ZnSeF [C2]; r2SCAN; electric field gradient (EFG) Vzz at zinc nuclei -2.68 ×10²¹ V/m²; electric field gradient asymmetry η at the zinc nucleus 0.71; abs(CQ) for Zn 7.91 MHz; Zn NQR frequency ν_NQR (highest line) 2.19 MHz; electric field gradient (EFG) Vzz at selenium nuclei 52.4 ×10²¹ V/m²; electric field gradient asymmetry η at the selenium nucleus 0.13
AgMgNiCl6 [C2/c]; r2SCAN+U; electric field gradient (EFG) Vzz at nickel nuclei 2.77 ×10²¹ V/m²; electric field gradient asymmetry η at the nickel nucleus 0.10; abs(CQ) for Ni 10.9 MHz; Ni NQR frequency ν_NQR (highest line) 5.44 MHz